DFT results

compound, space group, system, method, remark, result
Ba2 Bi2 Zn1, Ibam, uniaxial strain ε = -1.2% along [010], r2SCAN, -, E(ε) − E(0) 1.192 meV atom⁻¹; axial stress under uniaxial loading (tensile positive) -0.775 GPa
As1 C1 Hf2, P6₃/mmc, biaxially strained by +2% in the (0001) plane, PET-MAD-S 1.6 (machine-learned potential), -, E(ε) − E(0) 11.27 meV atom⁻¹; average in-plane stress (tensile positive) 5.569 GPa
As1 Nb1, I4₁md, "[100], [001] shear strain component = +2.25%", HSE06, -, E(ε) − E(0) 2.084 meV atom⁻¹; shearing stress (τ) 1.953 GPa
Fe6 Ni1 Pt5, Immm, "(100) plane strained biaxially by +2%, remaining dimensions unchanged", EAM (force field), -, E(ε) − E(0) 12.22 meV atom⁻¹; average in-plane stress (tensile positive) 7.571 GPa
As1 Ca1 Fe1 P1 Rh1, Imm2, "[010], [001] shear strain component = +0.75%", PET-OMat-S (machine-learned potential), -, E(ε) − E(0) 0.122 meV atom⁻¹; shearing stress (τ) 0.310 GPa
Ta3Ti2W3, Immm, +0.8% uniaxial strain along [001], EAM (force field), -, E(ε) − E(0) 0.797 meV atom⁻¹; axial stress under uniaxial loading (tensile positive) 1.858 GPa
rhombohedral graphite (C), R-3m, "+1% uniaxial strain along [11-20], other dimensions held", LDA, -, E(ε) − E(0) 2.110 meV atom⁻¹; axial stress under uniaxial loading (tensile positive) 11.02 GPa
Cd3 S2 Te1, Cm, biaxially strained by +4.5% in the (001) plane, Stillinger-Weber (force field), -, E(ε) − E(0) 36.20 meV atom⁻¹; average in-plane stress (tensile positive) 4.461 GPa
orthorhombic CsPbBr₃, Pnma, "uniaxial ε_[001] = +2%, ε⊥ = 0", PBEsol, -, E(ε) − E(0) 0.967 meV atom⁻¹; axial stress under uniaxial loading (tensile positive) 0.424 GPa
Ca1 O8 Pd4, R-3m, "(0001) plane strained biaxially by +3%, remaining dimensions unchanged", r2SCAN, doubtful, E(ε) − E(0) 21.56 meV atom⁻¹
Sn1 Y1 Zn1, P6₃/mmc, biaxially strained by +1% in the (0001) plane, HSE06, doubtful, E(ε) − E(0) 2.041 meV atom⁻¹
V2Se3, C2/m, +1.6% uniaxial strain along [010], r²SCAN+D3(BJ), -, E(ε) − E(0) 2.641 meV atom⁻¹; axial stress under uniaxial loading (tensile positive) 2.722 GPa
Ga1 Ti2, Cmcm, "[001], [100] shear strain component = +4.5%", PET-OMat-S (machine-learned potential), -, E(ε) − E(0) 6.673 meV atom⁻¹; shearing stress (τ) 2.922 GPa
Al7 As6 Ga1 P2, Pm, biaxially strained by +2% in the (100) plane, PET-MAD-S 1.6+D3(BJ) (machine-learned potential), -, E(ε) − E(0) 7.068 meV atom⁻¹; average in-plane stress (tensile positive) 2.514 GPa
thortveitite-type In₂Ge₂O₇, C2/m, biaxially strained by -3.6% in the (100) plane, TM, doubtful: the cell may not be fully relaxed, E(ε) − E(0) 20.91 meV atom⁻¹; average in-plane stress (tensile positive) -5.741 GPa
α-cristobalite GeO₂, -, uniaxial strain ε = -0.8% along [110], MACE-MPA-0 (machine-learned potential), -, E(ε) − E(0) 0.113 meV atom⁻¹; axial stress under uniaxial loading (tensile positive) -0.281 GPa
C5 Ca4 Fe1 Ni2, C2/m, biaxially strained by +3% in the (001) plane, HSE06, not the ground state; doubtful, E(ε) − E(0) 9.876 meV atom⁻¹; average in-plane stress (tensile positive) 3.039 GPa
Mg4 O16 Te3 W1, C2, "(001) plane strained biaxially by -3%, remaining dimensions unchanged", PBEsol, doubtful: two programs disagree under PBEsol, E(ε) − E(0) 22.12 meV atom⁻¹
Ag1 B1 Pt1, P-3m1, uniaxial strain ε = -1% along [11-20], PET-OMAD-S (machine-learned potential), -, E(ε) − E(0) -0.616 meV atom⁻¹; axial stress under uniaxial loading (tensile positive) -0.611 GPa
NaLiB2C2, P-6m2, +3% uniaxial strain along [0001], CHGNet 0.3.0 (machine-learned potential), -, E(ε) − E(0) 2.817 meV atom⁻¹; axial stress under uniaxial loading (tensile positive) 3.814 GPa
Co7 V3, C2/m, biaxially strained by +1% in the (100) plane, PET-OMAD-S (machine-learned potential), -, E(ε) − E(0) 3.022 meV atom⁻¹; average in-plane stress (tensile positive) 4.537 GPa
Be2 S1 Se1, I-42d, biaxially strained by -3% in the (100) plane, PET-OMAD-S (machine-learned potential), -, E(ε) − E(0) 13.42 meV atom⁻¹; average in-plane stress (tensile positive) -4.861 GPa
Pd3Si4, C2/m, +2% biaxial strain in the (001) plane, r2SCAN, doubtful, E(ε) − E(0) 6.249 meV atom⁻¹
Al5 Co1 Ni4, P3m1, biaxially strained by -3.6% in the (0001) plane, MACE-MPA-0 (machine-learned potential), -, E(ε) − E(0) 27.63 meV atom⁻¹; average in-plane stress (tensile positive) -10.38 GPa